Calculated properties

We ran DFT (LDA) on arsenic-site selenium (Se_As) in Al₄P₂AsSb [Amm2, #38] (1 of 6 replaced) (remark: doubtful: it includes the strain energy of another functional's geometry) and found that its substitution energy is 0.11 eV.